- CoPdNi2In (P3m1): PET-OMat-S (machine-learned potential) heat of formation 0.04 eV/atom
- GaIn2Sb3 (P3m1, #156): SCAN (remark: doubtful: it includes the strain energy of another functional's geometry) heat of formation -0.15 eV/atom
- TiMoZnAl (Pmmm, #47): rSCAN (remark: doubtful: it includes the strain energy of another functional's geometry) heat of formation -0.28 eV/atom
- Ba2NiSeO6 (Fm-3m, #225): HSE (remark: not the ground state) heat of formation -1.75 eV/atom
- Li2AgSn (F-43m): GGA-PBEsol heat of formation -0.41 eV/atom
- LiAlSe2 (I-42d, #122): GGA-PBEsol heat of formation -1.06 eV/atom
- Sr2Sn (Fm-3m): GGA-PBEsol heat of formation -0.61 eV/atom
- CaPtCu4 (P-6m2, #187): TM heat of formation -0.21 eV/atom
- SnCdHgZnS4 (Pm, #6): GGA-PBEsol heat of formation -0.44 eV/atom
- MgCu6In (P-6m2, #187): DFT-LDA heat of formation -0.03 eV/atom
- TiMoCN (R-3m, #166): r2SCAN+SOC heat of formation -0.79 eV/atom
- Lu4S3O4 (Amm2): r2SCAN+D3(BJ) heat of formation -3.19 eV/atom